DFT results

## LiLuNiSi (space group F-43m), on the lattice of LiScNiSi
r2SCAN results
bulk modulus B: 151 GPa

## PtPd6Cd (space group P4/mmm)
PET-OMat-S (machine-learned potential) results
bulk modulus B: 156 GPa

## LaMg2Si2 (space group P-3m1)
PBEsol results
bulk modulus B: 59 GPa

## PuZn2 (space group P6/mmm)
PBEsol results
bulk modulus B: 82 GPa